DFT results

r²SCAN predicts that rhodium nickel selenide (Rh2NiSe6) in #12 (remark: doubtful: it includes the strain energy of another functional's geometry) has a formation energy of -0.4 eV/atom. MACE-MPA-0 (machine-learned potential) predicts that barium calcium zirconium oxide (BaCa5ZrO8) in #71 has a formation energy of -3.1 eV/atom. LDA predicts that Ru2As3P in Pm has a formation energy of -0.4 eV/atom. GGA-PBEsol predicts that ordered Ta0.5Nb0.5VGe0.5Si0.5 in #6 has a formation energy of -0.6 eV/atom. r2SCAN+D3(BJ) predicts that PtTaS2Se2 in #12 has a formation energy of -0.7 eV/atom. LDA gives C5H5ClISb in #11 (remark: doubtful: it includes the strain energy of another functional's geometry) a formation energy of 0.1 eV/atom. r2SCAN+rVV10 gives NTe in P-6m2 a formation energy of 1.5 eV/atom. GGA-PBEsol gives Co7Ir in P-6m2 a formation energy of 0.0 eV/atom. r²SCAN predicts that CaSbAsO6 in P312 has a formation energy of -2.0 eV/atom. LDA gives ordered BeSiP1.5Sb0.5 in #5 a formation energy of -0.2 eV/atom. r²SCAN predicts that the Hf-Fe-Ni compound Hf2FeNi9 in #123 has a formation energy of -0.3 eV/atom. GGA-PBEsol gives Ge6SnSSe6 in #160 a formation energy of -0.3 eV/atom.